Relaxed structures from a DFT study of SiH3I adsorbed on Co/Si-terminated CoSi2(110)

They can include metastable forms and reference structures, such as a clean host or a free molecule. Learned potentials proposed many of the starting structures, and made any amorphous part.

A slab (Co30H3ISi61), relaxed in rev-vdW-DF2 with the first 54 atoms held:
95
Lattice="11.3475 0 0 -3.7825 10.6985 0 0 0 25" pbc="T T F"
Co 0 0 6
Si 6.935 0.446 6
Si 9.456 1.337 6
Co 5.043 1.783 6
Si 0.63 2.229 6
Si 3.152 3.12 6
Co -1.261 3.566 6
Si 5.674 4.012 6
Si 8.195 4.904 6
Co 3.783 5.349 6
Si -0.63 5.795 6
Si 1.891 6.687 6
Co -2.522 7.132 6
Si 4.413 7.578 6
Si 6.935 8.47 6
Co 2.522 8.915 6
Si -1.891 9.361 6
Si 0.63 10.253 6
Si 1.261 0.446 7.891
Co 8.195 0.892 7.891
Si 3.783 1.337 7.891
Si 6.304 2.229 7.891
Co 1.891 2.675 7.891
Si 8.826 3.12 7.891
Si 0 4.012 7.891
Co 6.935 4.458 7.891
Si 2.522 4.904 7.891
Si 5.043 5.795 7.891
Co 0.63 6.241 7.891
Si 7.565 6.687 7.891
Si -1.261 7.578 7.891
Co 5.674 8.024 7.891
Si 1.261 8.47 7.891
Si 3.782 9.361 7.891
Co -0.63 9.807 7.891
Si 6.304 10.253 7.891
Co 0 0 9.783
Si 6.935 0.446 9.783
Si 9.456 1.337 9.783
Co 5.043 1.783 9.783
Si 0.63 2.229 9.783
Si 3.152 3.12 9.783
Co -1.261 3.566 9.783
Si 5.674 4.012 9.783
Si 8.195 4.904 9.783
Co 3.783 5.349 9.783
Si -0.63 5.795 9.783
Si 1.891 6.687 9.783
Co -2.522 7.132 9.783
Si 4.413 7.578 9.783
Si 6.935 8.47 9.783
Co 2.522 8.915 9.783
Si -1.891 9.361 9.783
Si 0.63 10.253 9.783
Co 8.199 0.908 11.642
Co 1.875 2.681 11.612
Co 6.95 4.449 11.631
Co 0.628 6.224 11.613
Co -0.628 9.81 11.631
Si 1.254 0.45 11.69
Si 3.781 1.354 11.697
Si 6.288 2.228 11.703
Si 2.528 4.899 11.702
Si 5.043 5.772 11.691
Si 7.581 6.681 11.687
Si -1.259 7.574 11.688
Co 5.67 8.022 11.688
Si 1.263 8.457 11.689
Si 3.768 9.377 11.688
Si 6.31 10.263 11.685
Si 8.865 3.136 11.754
Si -0.036 3.998 11.759
Si 6.927 0.45 13.546
Si 9.443 1.309 13.527
Si 8.15 4.913 13.54
Si 4.33 7.54 13.482
Si 7.018 8.495 13.486
Si -1.87 9.37 13.541
Si 0.606 10.261 13.534
Co 0.005 0.023 13.559
Co 5.033 1.801 13.57
Si 0.709 2.243 13.567
Si 3.082 3.08 13.573
Si 5.706 4.032 13.559
Co 3.781 5.317 13.563
Si -0.558 5.834 13.554
Si 1.846 6.662 13.572
Co -2.497 7.116 13.56
Co 2.503 8.918 13.551
Co -1.262 3.573 13.71
I 9.939 3.457 16.404
H 1.723 4.343 16.379
H 0.229 6.24 16.919
Si 0.554 4.812 17.167
H 0.691 4.524 18.621

A slab (Co30H3ISi61), relaxed in rev-vdW-DF2 with the first 54 atoms held:
95
Lattice="11.3475 0 0 -3.7825 10.6985 0 0 0 25" pbc="T T F"
Co 0 0 6
Si 6.935 0.446 6
Si 9.456 1.337 6
Co 5.043 1.783 6
Si 0.63 2.229 6
Si 3.152 3.12 6
Co -1.261 3.566 6
Si 5.674 4.012 6
Si 8.195 4.904 6
Co 3.783 5.349 6
Si -0.63 5.795 6
Si 1.891 6.687 6
Co -2.522 7.132 6
Si 4.413 7.578 6
Si 6.935 8.47 6
Co 2.522 8.915 6
Si -1.891 9.361 6
Si 0.63 10.253 6
Si 1.261 0.446 7.891
Co 8.195 0.892 7.891
Si 3.783 1.337 7.891
Si 6.304 2.229 7.891
Co 1.891 2.675 7.891
Si 8.826 3.12 7.891
Si 0 4.012 7.891
Co 6.935 4.458 7.891
Si 2.522 4.904 7.891
Si 5.043 5.795 7.891
Co 0.63 6.241 7.891
Si 7.565 6.687 7.891
Si -1.261 7.578 7.891
Co 5.674 8.024 7.891
Si 1.261 8.47 7.891
Si 3.782 9.361 7.891
Co -0.63 9.807 7.891
Si 6.304 10.253 7.891
Co 0 0 9.783
Si 6.935 0.446 9.783
Si 9.456 1.337 9.783
Co 5.043 1.783 9.783
Si 0.63 2.229 9.783
Si 3.152 3.12 9.783
Co -1.261 3.566 9.783
Si 5.674 4.012 9.783
Si 8.195 4.904 9.783
Co 3.783 5.349 9.783
Si -0.63 5.795 9.783
Si 1.891 6.687 9.783
Co -2.522 7.132 9.783
Si 4.413 7.578 9.783
Si 6.935 8.47 9.783
Co 2.522 8.915 9.783
Si -1.891 9.361 9.783
Si 0.63 10.253 9.783
Co 1.9 2.716 11.616
Co 6.902 4.455 11.616
Co 0.653 6.235 11.621
Co -0.656 9.78 11.627
Si 1.276 0.478 11.67
Co 8.196 0.904 11.68
Si 3.774 1.325 11.674
Si 6.271 2.223 11.691
Si 8.832 3.141 11.682
Si -0.015 4.025 11.702
Si 5.012 5.763 11.727
Si 7.598 6.654 11.701
Si -1.28 7.535 11.744
Si 1.26 8.471 11.683
Si 3.769 9.373 11.671
Si 6.304 10.281 11.658
Si 2.565 4.928 11.753
Co 5.681 8.001 11.756
Si 7.071 8.568 13.428
Co 0.051 0.038 13.519
Si 6.869 0.428 13.488
Si 9.544 1.381 13.496
Si 3.098 3.075 13.546
Si 8.105 4.759 13.546
Si 4.292 7.583 13.478
Si 0.574 10.246 13.539
Co 5.001 1.779 13.556
Si 0.675 2.294 13.577
Co -1.266 3.624 13.574
Si 5.744 3.965 13.577
Si -0.497 5.835 13.607
Si 1.818 6.695 13.582
Co 8.822 7.002 13.646
Co 2.494 8.921 13.555
Si -1.836 9.344 13.595
Co 3.826 5.341 13.776
H 3.24 5.095 15.216
Si 4.788 5.79 15.714
I 7.332 7.155 15.869
H 5.336 4.715 16.598
H 4.282 6.884 16.603

A slab (Co30H3ISi61), relaxed in rev-vdW-DF2 with the first 54 atoms held:
95
Lattice="11.3475 0 0 -3.7825 10.6985 0 0 0 25" pbc="T T F"
Co 0 0 6
Si 6.935 0.446 6
Si 9.456 1.337 6
Co 5.043 1.783 6
Si 0.63 2.229 6
Si 3.152 3.12 6
Co -1.261 3.566 6
Si 5.674 4.012 6
Si 8.195 4.904 6
Co 3.783 5.349 6
Si -0.63 5.795 6
Si 1.891 6.687 6
Co -2.522 7.132 6
Si 4.413 7.578 6
Si 6.935 8.47 6
Co 2.522 8.915 6
Si -1.891 9.361 6
Si 0.63 10.253 6
Si 1.261 0.446 7.891
Co 8.195 0.892 7.891
Si 3.783 1.337 7.891
Si 6.304 2.229 7.891
Co 1.891 2.675 7.891
Si 8.826 3.12 7.891
Si 0 4.012 7.891
Co 6.935 4.458 7.891
Si 2.522 4.904 7.891
Si 5.043 5.795 7.891
Co 0.63 6.241 7.891
Si 7.565 6.687 7.891
Si -1.261 7.578 7.891
Co 5.674 8.024 7.891
Si 1.261 8.47 7.891
Si 3.782 9.361 7.891
Co -0.63 9.807 7.891
Si 6.304 10.253 7.891
Co 0 0 9.783
Si 6.935 0.446 9.783
Si 9.456 1.337 9.783
Co 5.043 1.783 9.783
Si 0.63 2.229 9.783
Si 3.152 3.12 9.783
Co -1.261 3.566 9.783
Si 5.674 4.012 9.783
Si 8.195 4.904 9.783
Co 3.783 5.349 9.783
Si -0.63 5.795 9.783
Si 1.891 6.687 9.783
Co -2.522 7.132 9.783
Si 4.413 7.578 9.783
Si 6.935 8.47 9.783
Co 2.522 8.915 9.783
Si -1.891 9.361 9.783
Si 0.63 10.253 9.783
Co 8.196 0.911 11.648
Co 1.873 2.68 11.609
Co 6.951 4.453 11.624
Co 0.631 6.223 11.614
Co -0.626 9.812 11.633
Si 1.254 0.449 11.69
Si 3.78 1.357 11.696
Si 6.285 2.236 11.704
Si 2.531 4.898 11.703
Si 5.043 5.769 11.692
Si 7.584 6.681 11.69
Si -1.256 7.574 11.687
Co 5.668 8.02 11.688
Si 1.263 8.456 11.689
Si 3.769 9.377 11.688
Si 6.308 10.26 11.682
Si 8.864 3.141 11.754
Si -0.037 3.999 11.759
Si 6.91 0.451 13.54
Si 9.452 1.311 13.52
Si 8.143 4.909 13.548
Si 4.329 7.534 13.484
Si 7.017 8.493 13.486
Co 2.504 8.917 13.549
Si -1.871 9.369 13.538
Si 0.612 10.271 13.533
Co 0.003 0.019 13.557
Co 5.025 1.818 13.571
Si 0.703 2.244 13.562
Si 3.065 3.078 13.573
Si 5.731 4.042 13.569
Co 3.787 5.306 13.565
Si -0.554 5.838 13.56
Si 1.851 6.657 13.578
Co -2.492 7.116 13.559
Co -1.261 3.57 13.709
I 9.899 3.569 16.401
H 1.587 4.743 16.39
H 1.536 2.326 16.92
Si 0.934 3.66 17.17
H 0.864 3.966 18.625

A slab (Co30H3ISi61), relaxed in rev-vdW-DF2 with the first 54 atoms held:
95
Lattice="11.3475 0 0 -3.7825 10.6985 0 0 0 25" pbc="T T F"
Co 0 0 6
Si 6.935 0.446 6
Si 9.456 1.337 6
Co 5.043 1.783 6
Si 0.63 2.229 6
Si 3.152 3.12 6
Co -1.261 3.566 6
Si 5.674 4.012 6
Si 8.195 4.904 6
Co 3.783 5.349 6
Si -0.63 5.795 6
Si 1.891 6.687 6
Co -2.522 7.132 6
Si 4.413 7.578 6
Si 6.935 8.47 6
Co 2.522 8.915 6
Si -1.891 9.361 6
Si 0.63 10.253 6
Si 1.261 0.446 7.891
Co 8.195 0.892 7.891
Si 3.783 1.337 7.891
Si 6.304 2.229 7.891
Co 1.891 2.675 7.891
Si 8.826 3.12 7.891
Si 0 4.012 7.891
Co 6.935 4.458 7.891
Si 2.522 4.904 7.891
Si 5.043 5.795 7.891
Co 0.63 6.241 7.891
Si 7.565 6.687 7.891
Si -1.261 7.578 7.891
Co 5.674 8.024 7.891
Si 1.261 8.47 7.891
Si 3.782 9.361 7.891
Co -0.63 9.807 7.891
Si 6.304 10.253 7.891
Co 0 0 9.783
Si 6.935 0.446 9.783
Si 9.456 1.337 9.783
Co 5.043 1.783 9.783
Si 0.63 2.229 9.783
Si 3.152 3.12 9.783
Co -1.261 3.566 9.783
Si 5.674 4.012 9.783
Si 8.195 4.904 9.783
Co 3.783 5.349 9.783
Si -0.63 5.795 9.783
Si 1.891 6.687 9.783
Co -2.522 7.132 9.783
Si 4.413 7.578 9.783
Si 6.935 8.47 9.783
Co 2.522 8.915 9.783
Si -1.891 9.361 9.783
Si 0.63 10.253 9.783
Co 8.198 0.909 11.641
Co 1.873 2.68 11.612
Co 6.95 4.451 11.625
Co 0.63 6.223 11.614
Co -0.626 9.812 11.635
Si 1.253 0.449 11.69
Si 3.78 1.356 11.697
Si 6.287 2.232 11.704
Si 2.531 4.898 11.703
Si 5.043 5.77 11.692
Si 7.582 6.68 11.688
Si -1.257 7.574 11.687
Co 5.669 8.02 11.685
Si 1.264 8.456 11.688
Si 3.77 9.377 11.688
Si 6.308 10.261 11.684
Si 8.865 3.139 11.755
Si -0.037 3.998 11.759
Si 6.925 0.453 13.547
Si 9.441 1.31 13.527
Si 8.141 4.911 13.546
Si 4.335 7.537 13.486
Si 7.012 8.491 13.488
Co 2.507 8.917 13.549
Si -1.875 9.367 13.537
Si 0.617 10.268 13.53
Co 0.002 0.019 13.558
Co 5.03 1.812 13.571
Si 0.703 2.241 13.567
Si 3.073 3.077 13.575
Si 5.724 4.04 13.566
Co 3.786 5.309 13.565
Si -0.558 5.834 13.553
Si 1.854 6.66 13.571
Co -2.494 7.115 13.56
Co -1.263 3.575 13.711
I 9.933 3.46 16.403
H 1.729 4.3 16.391
H 0.259 6.226 16.894
Si 0.562 4.797 17.165
H 0.684 4.526 18.623

A slab (Co30H3ISi61), relaxed in rev-vdW-DF2 with the first 54 atoms held:
95
Lattice="11.3475 0 0 -3.7825 10.6985 0 0 0 25" pbc="T T F"
Co 0 0 6
Si 6.935 0.446 6
Si 9.456 1.337 6
Co 5.043 1.783 6
Si 0.63 2.229 6
Si 3.152 3.12 6
Co -1.261 3.566 6
Si 5.674 4.012 6
Si 8.195 4.904 6
Co 3.783 5.349 6
Si -0.63 5.795 6
Si 1.891 6.687 6
Co -2.522 7.132 6
Si 4.413 7.578 6
Si 6.935 8.47 6
Co 2.522 8.915 6
Si -1.891 9.361 6
Si 0.63 10.253 6
Si 1.261 0.446 7.891
Co 8.195 0.892 7.891
Si 3.783 1.337 7.891
Si 6.304 2.229 7.891
Co 1.891 2.675 7.891
Si 8.826 3.12 7.891
Si 0 4.012 7.891
Co 6.935 4.458 7.891
Si 2.522 4.904 7.891
Si 5.043 5.795 7.891
Co 0.63 6.241 7.891
Si 7.565 6.687 7.891
Si -1.261 7.578 7.891
Co 5.674 8.024 7.891
Si 1.261 8.47 7.891
Si 3.782 9.361 7.891
Co -0.63 9.807 7.891
Si 6.304 10.253 7.891
Co 0 0 9.783
Si 6.935 0.446 9.783
Si 9.456 1.337 9.783
Co 5.043 1.783 9.783
Si 0.63 2.229 9.783
Si 3.152 3.12 9.783
Co -1.261 3.566 9.783
Si 5.674 4.012 9.783
Si 8.195 4.904 9.783
Co 3.783 5.349 9.783
Si -0.63 5.795 9.783
Si 1.891 6.687 9.783
Co -2.522 7.132 9.783
Si 4.413 7.578 9.783
Si 6.935 8.47 9.783
Co 2.522 8.915 9.783
Si -1.891 9.361 9.783
Si 0.63 10.253 9.783
Co 8.18 0.899 11.63
Co 1.907 2.668 11.613
Co 6.93 4.441 11.641
Co 0.627 6.237 11.632
Co -0.629 9.824 11.613
Si 1.253 0.45 11.702
Si 8.842 3.12 11.703
Si 0.001 3.995 11.697
Si 2.528 4.9 11.69
Si 5.037 5.786 11.685
Si 7.579 6.671 11.688
Si -1.263 7.591 11.689
Co 5.678 8.026 11.687
Si 1.258 8.473 11.688
Si 3.766 9.367 11.688
Si 6.305 10.276 11.691
Si 3.819 1.351 11.759
Si 6.265 2.212 11.754
Si 6.982 0.437 13.541
Si 5.687 4.04 13.527
Si 8.203 4.899 13.546
Si -0.609 5.786 13.533
Si 1.87 6.679 13.541
Si 4.332 7.554 13.488
Si 7.015 8.508 13.484
Co 0 0.033 13.564
Si 9.421 1.316 13.559
Si 0.702 2.269 13.573
Si 3.075 3.108 13.566
Co -1.25 3.546 13.57
Co 3.778 5.328 13.558
Co -2.505 7.13 13.55
Co 2.496 8.932 13.56
Si -1.848 9.386 13.571
Si 0.558 10.214 13.553
Co 5.044 1.776 13.711
H 2.053 1.024 16.399
I 5.19 1.888 16.406
H -0.245 9.808 16.895
Si 3.226 0.535 17.168
H 3.105 0.802 18.627
